Formula  Symmetry  Method  Enthalpy of formation [eV atom⁻¹]
monoclinic ordered Ga0.5Al0.5As0.25Sb0.75  Pm  GGA-PBEsol  -0.16